First-principles data

optB88-vdW on rev-vdW-DF2 geometries predicts that an ordered monolayer of the carboxylic acid C5H10O2 (R-COOH → RCOO* + H*, R = butyl, H* on a surface anion) on bare α-Al2O3(1-102) (2.74 molecules per nm², 2 per cell) (remark: not checked against measurements) has a reaction energy per molecule (from the uncoated surface and the gas, negative if favourable) of -3.46 eV.
r2SCAN+rVV10 on rev-vdW-DF2 geometries gives an ordered monolayer of the alkyne C8H6 (R-C≡CH → RCC* + ½ H2, R = phenyl) on bare Ir(111) substrate (grafting density 5.24 molecules/nm², 2 per simulation cell) (remark: not checked against measurements; a thicker slab probably binds a little more strongly) a reaction energy per molecule (from the uncoated surface and the gas, negative if favourable) of -2.09 eV.